Relaxed structures from a DFT study of interstitial As in Al7BN8 (Cm)

They can include metastable forms and reference structures, such as a clean host or a free molecule. Learned potentials proposed many of the starting structures, and made any amorphous part.

A periodic cell (Al42AsB6N48, charge +1), relaxed in HSE06:
97
Lattice="9.7657 0 0.0055 4.8829 -9.1373 0.0027 -0.0177 0 -10.5579" pbc="T T T"
Al 5.023 -6.074 -10.531
N 12.925 -6.084 -10.534
N 8.026 -3.063 -10.546
Al 9.893 -3.07 -10.534
N 3.12 -0.005 -10.51
Al 12.311 -7.665 -9.845
N 10.466 -7.577 -9.79
Al 2.479 -1.598 -9.766
Al 7.403 -7.581 -9.71
N 5.568 -1.525 -9.721
Al 7.402 -1.549 -9.718
N 5.515 -7.634 -9.614
Al 2.497 -4.61 -9.608
N 10.374 -4.609 -9.598
N 5.456 -4.524 -9.609
Al 7.342 -4.51 -9.638
N 10.353 -1.507 -9.618
N 3.275 -2.066 -8.226
N 12.631 -7.806 -8.017
Al 10.45 -7.398 -7.986
N 8.338 -7.3 -8.034
Al 5.007 -1.68 -7.989
Al 4.768 -7.592 -7.905
Al 9.774 -4.529 -7.85
Al 9.709 -1.585 -7.876
Al 4.926 -4.577 -7.831
N 7.878 -4.401 -7.78
N 7.801 -1.727 -7.803
N 3.019 -4.786 -7.695
B 8.562 -8.527 -7.397
N 9.972 -9.044 -7.06
N 5.348 -9.117 -6.971
N 5.514 -6.145 -7.022
Al 7.368 -6.027 -6.999
Al 2.465 -3.074 -6.967
N 5.722 -3.076 -6.977
B 7.311 -3.088 -6.99
N 10.375 -3.039 -6.99
Al 7.394 -0.115 -7.009
N 10.654 -5.938 -6.893
B 12.134 -5.712 -6.727
As 2.27 -0.548 -6.629
N 12.74 -6.047 -5.366
N 7.85 -3.047 -5.398
N 12.728 -9.13 -5.251
Al 4.881 -6.079 -5.281
N 7.959 -6.104 -5.254
Al 9.735 -3.036 -5.265
Al 14.596 -9.123 -5.156
Al 9.824 -6.064 -5.205
N 3.111 -3.059 -5.217
Al 4.98 -3.058 -5.244
Al 9.741 -9.117 -5.113
N 7.896 -9.107 -4.86
N 5.491 -4.598 -4.358
Al 7.361 -4.581 -4.359
N 5.479 -1.521 -4.352
N 5.419 -7.579 -4.335
N 10.366 -7.586 -4.334
Al 12.216 -7.606 -4.335
Al 2.471 -4.518 -4.306
N 10.356 -4.524 -4.34
Al 7.336 -1.53 -4.346
N 10.314 -1.532 -4.332
Al 7.304 -7.5 -4.212
Al 2.439 -1.625 -4.219
Al 4.955 -4.565 -2.574
Al 9.815 -4.56 -2.568
Al 4.939 -1.559 -2.562
N 12.785 -7.741 -2.52
Al 4.926 -7.613 -2.541
Al 9.831 -7.576 -2.547
N 7.908 -4.689 -2.529
N 3.042 -4.458 -2.527
Al 9.811 -1.516 -2.544
N 7.901 -1.399 -2.536
N 7.912 -7.42 -2.43
N 3.025 -1.71 -2.441
N 5.695 -0.005 -1.774
B 7.351 -0.032 -1.762
N 5.562 -9.134 -1.727
Al 7.397 -9.136 -1.698
N 5.709 -6.085 -1.726
B 7.347 -6.073 -1.697
N 10.431 -6.058 -1.72
Al 12.267 -6.073 -1.693
B 2.467 -3.079 -1.712
N 5.543 -3.061 -1.709
Al 7.376 -3.055 -1.703
N 10.576 -3.048 -1.732
N 2.954 -3.122 -0.217
N 7.927 -0.05 -0.243
N 7.858 -6.037 -0.142
Al 9.762 -6.067 -0.016
Al 4.85 -3.04 0.002
Al 0.047 -0.005 -0.01
Al 5.024 0 -0.014

A periodic cell (Al42AsB6N48, charge -3), relaxed in HSE06 with forces of up to 0.16 eV/Å left:
97
Lattice="9.7657 0 0.0055 4.8829 -9.1373 0.0027 -0.0177 0 -10.5579" pbc="T T T"
Al 9.93 -3.044 -10.551
N 8.043 -9.08 -10.51
Al 9.915 -9.102 -10.538
Al 5.034 -6.124 -10.535
Al 9.704 -6.09 -10.46
N 12.927 -6.147 -10.505
Al 9.695 -0.001 -10.45
Al 7.414 -4.628 -9.79
Al 7.411 -1.452 -9.801
N 10.487 -4.568 -9.699
N 10.493 -1.522 -9.7
Al 12.352 -7.711 -9.554
N 5.563 -7.618 -9.619
N 10.443 -7.607 -9.618
Al 7.466 -7.522 -9.558
Al 2.555 -4.613 -9.642
N 5.501 -4.554 -9.641
Al 2.559 -1.478 -9.643
N 5.498 -1.531 -9.647
N 8.351 -0.311 -8.562
N 8.343 -5.744 -8.535
Al 9.822 -4.613 -7.953
As 7.865 -3.017 -8.01
Al 9.823 -1.479 -7.956
Al 4.875 -7.698 -7.888
Al 9.763 -7.532 -7.884
N 3.062 -4.618 -7.774
Al 4.965 -4.598 -7.835
N 3.065 -1.475 -7.774
Al 4.971 -1.501 -7.838
N 7.898 -8.033 -7.683
N 12.782 -7.193 -7.673
Al 12.278 -8.896 -7.078
Al 7.391 -6.336 -7.076
N 10.45 -9.108 -7.01
N 5.564 -6.124 -7.006
N 10.621 -6.041 -6.975
B 12.222 -5.984 -6.973
N 0.856 -0.053 -6.982
B 2.457 -0.108 -6.98
N 10.432 -3.05 -6.945
Al 2.485 -3.046 -6.93
N 5.469 -3.051 -6.764
B 6.949 -3.042 -6.426
Al 9.743 -9.13 -5.299
N 12.864 -9.133 -5.32
Al 4.857 -6.101 -5.297
N 7.979 -6.098 -5.319
Al 9.867 -6.072 -5.279
N 12.739 -6.025 -5.331
Al 9.718 -3.047 -5.264
N 2.976 -0.065 -5.34
Al 0.102 -0.022 -5.284
N 3.008 -3.047 -5.143
Al 4.822 -3.048 -5.066
N 7.735 -3.049 -5.139
N 5.476 -7.608 -4.38
Al 7.359 -7.622 -4.41
N 10.358 -7.624 -4.379
Al 12.24 -7.609 -4.413
Al 7.305 -4.682 -4.326
N 5.435 -4.624 -4.319
N 10.308 -4.55 -4.321
Al 12.183 -4.547 -4.285
Al 2.419 -1.545 -4.293
N 5.436 -1.47 -4.323
N 10.31 -1.544 -4.322
Al 7.307 -1.413 -4.331
N 12.777 -7.711 -2.602
Al 4.927 -7.642 -2.591
Al 9.808 -7.588 -2.592
N 7.894 -7.517 -2.599
N 7.894 -4.738 -2.572
N 7.894 -1.356 -2.578
Al 4.912 -4.587 -2.544
Al 9.809 -4.598 -2.535
N 3.011 -4.447 -2.469
N 3.01 -1.645 -2.471
Al 4.912 -1.506 -2.548
Al 9.808 -1.494 -2.535
N 10.551 -9.116 -1.773
B 12.218 -9.099 -1.8
N 5.67 -6.113 -1.769
B 7.339 -6.124 -1.794
Al 7.378 -3.046 -1.815
N 10.607 -3.046 -1.752
N 5.522 -9.122 -1.68
Al 7.36 -9.104 -1.651
N 10.408 -6.108 -1.681
B 2.461 -3.045 -1.695
N 5.536 -3.045 -1.746
Al 12.246 -6.126 -1.648
N 12.716 -9.096 -0.381
N 7.84 -6.128 -0.371
N 8.084 -3.044 -0.165
N 3.05 -3.047 -0.137
Al 4.933 -3.045 0.002

A periodic cell (Al42AsB6N48, charge +1), relaxed in DD-RSH-CAM with forces of up to 0.10 eV/Å left:
97
Lattice="9.7657 0 0.0055 4.8829 -9.1373 0.0027 -0.0177 0 -10.5579" pbc="T T T"
Al 5.02 -6.073 -10.528
N 12.923 -6.083 -10.531
N 8.028 -3.062 -10.544
Al 9.894 -3.069 -10.536
Al 4.832 -3.038 -10.549
N 3.124 -0.005 -10.51
Al 12.315 -7.667 -9.844
N 10.471 -7.573 -9.787
Al 2.488 -1.603 -9.768
Al 7.405 -7.578 -9.72
N 5.577 -1.521 -9.723
Al 7.404 -1.547 -9.721
N 5.52 -7.634 -9.616
Al 2.5 -4.605 -9.603
N 10.377 -4.604 -9.597
N 5.459 -4.525 -9.606
Al 7.343 -4.51 -9.638
N 10.36 -1.508 -9.613
N 3.298 -2.123 -8.258
N 12.659 -7.832 -8.031
Al 10.438 -7.4 -7.985
N 8.329 -7.291 -8.042
Al 5.005 -1.685 -7.995
Al 4.786 -7.591 -7.904
Al 9.72 -1.593 -7.873
Al 4.917 -4.568 -7.83
Al 9.78 -4.529 -7.85
N 7.883 -4.399 -7.779
N 7.814 -1.733 -7.803
N 3.015 -4.797 -7.685
B 8.539 -8.518 -7.411
N 9.937 -9.037 -7.071
N 5.512 -6.136 -7.018
Al 7.365 -6.018 -6.998
Al 2.47 -3.06 -6.967
N 5.728 -3.073 -6.974
B 7.315 -3.087 -6.992
N 10.381 -3.043 -6.988
Al 7.431 -0.121 -7.014
N 5.356 -9.119 -6.95
N 10.651 -5.945 -6.891
B 12.127 -5.707 -6.72
As 2.26 -0.529 -6.616
N 12.735 -6.044 -5.364
N 7.853 -3.047 -5.392
N 12.723 -9.128 -5.25
Al 4.877 -6.075 -5.279
N 7.955 -6.103 -5.254
Al 9.736 -3.037 -5.265
Al 9.82 -6.065 -5.202
N 3.109 -3.054 -5.215
Al 4.978 -3.055 -5.244
Al 9.726 -9.119 -5.128
Al 14.588 -9.121 -5.139
N 7.865 -9.115 -4.892
N 5.488 -4.593 -4.354
Al 7.356 -4.582 -4.359
N 5.471 -1.515 -4.353
N 5.416 -7.575 -4.331
N 10.352 -7.594 -4.335
Al 12.203 -7.606 -4.338
Al 2.469 -4.514 -4.305
N 10.355 -4.525 -4.339
Al 7.329 -1.526 -4.347
N 10.315 -1.533 -4.331
Al 7.298 -7.499 -4.216
Al 2.436 -1.633 -4.208
Al 4.954 -4.563 -2.57
Al 9.816 -4.564 -2.567
Al 4.941 -1.558 -2.558
N 12.784 -7.739 -2.525
Al 4.924 -7.612 -2.537
Al 9.83 -7.579 -2.544
N 7.909 -4.687 -2.53
N 3.041 -4.457 -2.529
Al 9.811 -1.517 -2.542
N 7.902 -1.399 -2.538
N 7.909 -7.425 -2.438
N 3.028 -1.705 -2.441
N 5.697 -0.004 -1.771
B 7.353 -0.033 -1.761
N 5.563 -9.133 -1.727
N 5.708 -6.085 -1.722
B 7.348 -6.072 -1.696
N 10.434 -6.061 -1.721
Al 12.269 -6.071 -1.693
B 2.469 -3.079 -1.709
N 5.545 -3.059 -1.705
Al 7.377 -3.054 -1.7
N 10.574 -3.05 -1.733
Al 2.513 0.001 -1.697
N 2.956 -3.122 -0.226
N 7.933 -0.049 -0.245
N 7.865 -6.036 -0.147
Al 9.912 -9.135 -0.009
Al 9.768 -6.064 -0.016
Al 0.051 -0.005 -0.009

A periodic cell (Al42AsB6N48, charge -3), relaxed in DD-RSH-CAM:
97
Lattice="9.7657 0 0.0055 4.8829 -9.1373 0.0027 -0.0177 0 -10.5579" pbc="T T T"
Al 4.914 -3.045 -10.554
N 8.039 -9.079 -10.509
Al 9.908 -9.104 -10.538
N 12.922 -6.15 -10.504
Al 5.027 -6.122 -10.536
Al 9.704 -6.088 -10.464
Al 9.696 -0.002 -10.456
Al 7.415 -4.63 -9.784
Al 7.41 -1.452 -9.794
N 10.484 -4.567 -9.699
N 10.488 -1.523 -9.7
Al 12.342 -7.713 -9.556
N 5.552 -7.616 -9.618
N 10.433 -7.609 -9.617
Al 7.456 -7.52 -9.561
Al 2.551 -4.615 -9.646
N 5.5 -4.557 -9.64
Al 2.554 -1.477 -9.646
N 5.495 -1.53 -9.647
N 8.347 -0.31 -8.562
N 8.339 -5.747 -8.532
Al 9.817 -4.614 -7.954
As 7.867 -3.017 -8.013
Al 9.818 -1.479 -7.956
Al 4.873 -7.696 -7.886
Al 9.762 -7.535 -7.881
N 3.056 -4.621 -7.776
Al 4.961 -4.597 -7.835
N 3.061 -1.471 -7.776
Al 4.967 -1.5 -7.837
N 7.895 -8.027 -7.687
N 12.78 -7.197 -7.677
Al 12.278 -8.895 -7.078
Al 7.39 -6.337 -7.074
N 10.45 -9.11 -7.007
N 5.563 -6.121 -7.006
N 10.62 -6.04 -6.976
B 12.221 -5.99 -6.976
N 0.856 -0.055 -6.984
B 2.457 -0.101 -6.984
N 10.443 -3.051 -6.947
Al 2.493 -3.046 -6.931
N 5.475 -3.051 -6.762
B 6.953 -3.041 -6.429
Al 9.744 -9.132 -5.296
N 12.864 -9.131 -5.317
Al 4.859 -6.099 -5.296
N 7.98 -6.099 -5.316
Al 9.868 -6.07 -5.278
N 12.742 -6.027 -5.332
Al 9.721 -3.046 -5.269
N 2.978 -0.063 -5.342
Al 0.103 -0.023 -5.285
N 3.013 -3.046 -5.143
Al 4.826 -3.048 -5.068
N 7.734 -3.049 -5.14
N 5.475 -7.609 -4.38
Al 7.357 -7.621 -4.409
N 10.358 -7.622 -4.379
Al 12.239 -7.608 -4.41
Al 7.307 -4.679 -4.324
N 5.437 -4.623 -4.315
N 10.313 -4.549 -4.322
Al 12.187 -4.547 -4.29
Al 2.423 -1.544 -4.297
N 5.437 -1.471 -4.318
N 10.314 -1.543 -4.324
Al 7.309 -1.415 -4.328
N 12.779 -7.714 -2.6
Al 4.929 -7.641 -2.591
Al 9.811 -7.588 -2.591
N 7.897 -7.515 -2.599
N 7.896 -4.737 -2.571
N 7.896 -1.358 -2.576
Al 4.914 -4.585 -2.542
Al 9.812 -4.598 -2.538
N 3.012 -4.447 -2.474
N 3.012 -1.645 -2.475
Al 4.914 -1.508 -2.545
Al 9.811 -1.494 -2.538
N 10.553 -9.116 -1.77
B 12.222 -9.102 -1.794
N 5.672 -6.111 -1.767
B 7.342 -6.123 -1.79
Al 7.38 -3.046 -1.808
N 10.61 -3.046 -1.753
N 5.526 -9.122 -1.683
Al 7.362 -9.104 -1.653
N 10.411 -6.107 -1.684
Al 12.247 -6.126 -1.65
B 2.464 -3.046 -1.696
N 5.54 -3.045 -1.743
N 12.718 -9.101 -0.377
N 7.841 -6.126 -0.369
N 8.082 -3.044 -0.161
N 3.049 -3.046 -0.136
Al 9.946 -3.044 0.003

A periodic cell (Al42AsB6N48, atomic moments summing to 0.6 μB), relaxed in r2SCAN:
97
Lattice="9.7657 0 0.0055 4.8829 -9.1373 0.0027 -0.0177 0 -10.5579" pbc="T T T"
Al 9.773 -6.093 -10.551
Al 4.889 -3.042 -10.554
Al 0.037 0 -10.555
Al 5.026 -6.069 -10.525
N 12.929 -6.087 -10.536
N 8.045 -3.051 -10.539
Al 9.908 -3.067 -10.523
Al 7.406 -7.581 -9.819
Al 2.524 -1.557 -9.822
N 10.481 -7.597 -9.705
Al 12.33 -7.601 -9.672
N 5.598 -1.538 -9.707
Al 7.446 -1.537 -9.675
N 5.516 -7.632 -9.622
Al 2.519 -4.609 -9.636
N 10.397 -4.604 -9.613
N 5.514 -4.531 -9.616
Al 7.401 -4.528 -9.632
N 10.398 -1.505 -9.62
N 8.188 -7.07 -8.166
N 3.309 -2.074 -8.169
As 2.988 -0.003 -8.014
Al 9.982 -7.522 -7.932
Al 5.099 -1.615 -7.935
Al 4.952 -7.591 -7.835
N 12.814 -7.541 -7.792
N 3.058 -4.837 -7.774
Al 4.958 -4.575 -7.848
Al 9.841 -4.562 -7.845
N 7.94 -4.304 -7.77
N 7.931 -1.596 -7.797
Al 9.835 -1.545 -7.833
N 5.566 -6.095 -6.979
N 10.653 -6.067 -6.981
B 12.251 -6.101 -6.98
Al 7.4 -5.929 -7.002
Al 2.517 -3.211 -7.005
N 5.77 -3.072 -6.985
B 7.367 -3.039 -6.981
N 10.449 -3.041 -6.976
N 5.494 0 -6.992
Al 7.367 -0.001 -6.955
N 5.549 -9.135 -6.752
B 2.09 -0.001 -6.345
N 12.761 -6.115 -5.377
N 7.878 -3.023 -5.379
Al 4.88 -6.088 -5.265
N 8.002 -6.083 -5.267
Al 9.884 -6.09 -5.261
N 3.119 -3.055 -5.269
Al 5.001 -3.047 -5.264
Al 9.762 -3.048 -5.262
Al 4.852 0.001 -5.252
N 7.903 0 -5.193
N 2.877 0 -5.113
Al 14.603 -9.136 -5.042
N 10.338 -7.631 -4.351
Al 2.498 -4.566 -4.375
N 5.502 -4.586 -4.362
Al 7.38 -4.572 -4.373
N 10.385 -4.549 -4.359
N 5.456 -1.505 -4.354
N 5.456 -7.565 -4.301
Al 12.212 -7.626 -4.329
Al 7.324 -7.486 -4.268
Al 2.441 -1.651 -4.271
N 10.338 -1.57 -4.299
Al 7.33 -1.512 -4.331
Al 9.84 -7.592 -2.562
N 7.93 -4.666 -2.554
Al 4.96 -4.556 -2.583
Al 9.842 -4.58 -2.58
N 3.048 -4.471 -2.556
Al 4.956 -1.543 -2.566
N 12.804 -7.739 -2.507
Al 4.941 -7.6 -2.527
N 7.928 -7.435 -2.514
N 3.045 -1.702 -2.518
Al 9.824 -1.536 -2.524
N 7.922 -1.399 -2.509
N 10.624 -9.136 -1.768
Al 2.518 0 -1.807
N 5.562 -9.136 -1.725
N 5.713 -6.07 -1.727
N 10.442 -6.081 -1.716
Al 12.279 -6.09 -1.692
B 7.367 -6.041 -1.731
B 2.484 -3.098 -1.733
N 5.559 -3.054 -1.718
N 10.596 -3.065 -1.724
Al 7.395 -3.048 -1.695
B 7.36 0 -1.732
N 7.886 -6.025 -0.225
N 3.003 -3.113 -0.229
N 3.217 0 -0.156
N 7.939 0 -0.148
Al 9.962 -9.136 -0.015
